| formula | symmetry | method | result |
|---|---|---|---|
| Ta2Nb5Sn | I4/mmm | r²SCAN | unscreened Drude ħω_p 4.15 eV; minimum Drude plasma frequency over polarization directions 3.60 eV; energy of the lowest plasmon mode 20.14 eV; localized surface plasmon resonance quality factor −ε_1/ε_2 at 633 nm 0.41; solar energy absorption of an opaque layer 37 %; fraction of daylight transmitted by a 10-nm-thick film 25 % |
| tetragonal AlNi₉As₂ | P4/mmm, No. 123 | r²SCAN | unscreened Drude ħω_p 2.35 eV; minimum Drude plasma frequency over polarization directions 1.91 eV; energy of the lowest plasmon mode 18.81 eV; localized surface plasmon resonance quality factor −ε_1/ε_2 at 633 nm 0.59; solar energy absorption of an opaque layer 35 %; fraction of daylight transmitted by a 10-nm-thick film 21 % |
| trigonal Ga₂Pd₂MgCa | P-3m1, No. 164 | r²SCAN | unscreened Drude ħω_p 6.03 eV; minimum Drude plasma frequency over polarization directions 4.13 eV; energy of the lowest plasmon mode 2.81 eV; photon-energy span of the clear window above the plasmon 0.00 eV; localized surface plasmon resonance quality factor −ε_1/ε_2 at 633 nm 0.96; solar energy absorption of an opaque layer 29 % |
| Ni6GeSb | Pmm2 | r²SCAN | unscreened Drude ħω_p 4.89 eV; minimum Drude plasma frequency over polarization directions 4.10 eV; energy of the lowest plasmon mode 18.44 eV; localized surface plasmon resonance quality factor −ε_1/ε_2 at 633 nm 0.39; solar energy absorption of an opaque layer 40 %; fraction of daylight transmitted by a 10-nm-thick film 33 % |
| tetragonal Zr₄HfC₄ | I4/m, No. 87 | r²SCAN | unscreened Drude ħω_p 3.39 eV; energy of the lowest plasmon mode 19.61 eV; solar energy absorption of an opaque layer 53 %; fraction of daylight transmitted by a 10-nm-thick film 30 %; width of the energy range where the principal components of Re ε differ in sign 0.00 eV; interband ε_2 averaged over 800–2500 nm 19 |
| rhombohedral InPd₄Mg₂Y | R-3m, No. 166 | r²SCAN | unscreened Drude ħω_p 5.60 eV; minimum Drude plasma frequency over polarization directions 5.14 eV; energy of the lowest plasmon mode 11.87 eV; localized surface plasmon resonance quality factor −ε_1/ε_2 at 633 nm 0.62; solar energy absorption of an opaque layer 35 %; fraction of daylight transmitted by a 10-nm-thick film 37 % |
| BaSc4In5 | P4/mmm | r²SCAN | unscreened Drude ħω_p 3.18 eV; minimum Drude plasma frequency over polarization directions 1.86 eV; energy of the lowest plasmon mode 11.70 eV; localized surface plasmon resonance quality factor −ε_1/ε_2 at 633 nm 0.12; solar energy absorption of an opaque layer 43 %; fraction of daylight transmitted by a 10-nm-thick film 25 % |
| tetragonal RuCr₄Ta₅ | P4/mmm, No. 123 | r²SCAN | unscreened Drude ħω_p 4.60 eV; minimum Drude plasma frequency over polarization directions 3.33 eV; energy of the lowest plasmon mode 22.65 eV; solar energy absorption of an opaque layer 41 %; fraction of daylight transmitted by a 10-nm-thick film 17 %; width of the energy range where the principal components of Re ε differ in sign 0.00 eV |
| La3Rh3Zn | Cmcm | r²SCAN | unscreened Drude ħω_p 2.52 eV; minimum Drude plasma frequency over polarization directions 1.94 eV; energy of the lowest plasmon mode 11.19 eV; solar energy absorption of an opaque layer 44 %; fraction of daylight transmitted by a 10-nm-thick film 23 %; width of the energy range where the principal components of Re ε differ in sign 0.00 eV |
| orthorhombic Zn₅Ag₆Sc | Cmmm, No. 65 | r²SCAN | unscreened Drude ħω_p 5.15 eV; minimum Drude plasma frequency over polarization directions 4.60 eV; energy of the lowest plasmon mode 10.70 eV; localized surface plasmon resonance quality factor −ε_1/ε_2 at 633 nm 0.72; solar energy absorption of an opaque layer 27 %; fraction of daylight transmitted by a 10-nm-thick film 21 % |
| tetragonal InAg₄Y₅ | P4/mmm, No. 123 | r²SCAN | unscreened Drude ħω_p 3.96 eV; minimum Drude plasma frequency over polarization directions 3.38 eV; energy of the lowest plasmon mode 11.51 eV; localized surface plasmon resonance quality factor −ε_1/ε_2 at 633 nm 0.29; solar energy absorption of an opaque layer 44 %; fraction of daylight transmitted by a 10-nm-thick film 41 % |
| La3Pt4Ga7 | C2/m | r²SCAN | unscreened Drude ħω_p 3.19 eV; minimum Drude plasma frequency over polarization directions 2.48 eV; energy of the lowest plasmon mode 13.66 eV; localized surface plasmon resonance quality factor −ε_1/ε_2 at 633 nm 0.37; solar energy absorption of an opaque layer 37 %; fraction of daylight transmitted by a 10-nm-thick film 24 % |
| orthorhombic IrRhRuNb | Pmmm, No. 47 | r²SCAN | unscreened Drude ħω_p 6.30 eV; minimum Drude plasma frequency over polarization directions 5.80 eV; energy of the lowest plasmon mode 9.88 eV; solar energy absorption of an opaque layer 34 %; fraction of daylight transmitted by a 10-nm-thick film 8 %; width of the energy range where the principal components of Re ε differ in sign 0.00 eV |
| tetragonal V₄N₃ | I4/mmm, No. 139 | r²SCAN | unscreened Drude ħω_p 3.30 eV; energy of the lowest plasmon mode 12.41 eV; localized surface plasmon resonance quality factor −ε_1/ε_2 at 633 nm 0.13; solar energy absorption of an opaque layer 37 %; fraction of daylight transmitted by a 10-nm-thick film 18 %; interband ε_2 averaged over 800–2500 nm 45 |
| rhombohedral Au₂Ba₃ | R-3c, No. 167 | r²SCAN | unscreened Drude ħω_p 2.01 eV; minimum Drude plasma frequency over polarization directions 1.86 eV; energy of the lowest plasmon mode 3.15 eV; photon-energy span of the clear window above the plasmon 0.35 eV; localized surface plasmon resonance quality factor −ε_1/ε_2 at 633 nm 1.2; solar energy absorption of an opaque layer 41 % |
| Ca2Rh4Ga3Sn | P-4m2 | r²SCAN | unscreened Drude ħω_p 3.96 eV; minimum Drude plasma frequency over polarization directions 3.10 eV; energy of the lowest plasmon mode 12.79 eV; localized surface plasmon resonance quality factor −ε_1/ε_2 at 633 nm 0.36; solar energy absorption of an opaque layer 36 %; fraction of daylight transmitted by a 10-nm-thick film 28 % |